crystal & symmetry & case & functional & remark & result \\
\hline
Ti$_{3}$MoGa$_{2}$ & P4/mmm, no. 123 & In$_\text{Ga}$, sublattice concentration 1/8 & hybrid DFT (HSE06) & - & substitution energy 0.8 eV \\
Mg$_{8}$Au$_{3}$Bi$_{2}$ (010) surface & Cmmm, no. 65 & t$_{film}$ = 21.9 Å & hybrid DFT (HSE06) & doubtful: it includes the strain energy of another functional's geometry & surface energy 0.6 J/m^2 \\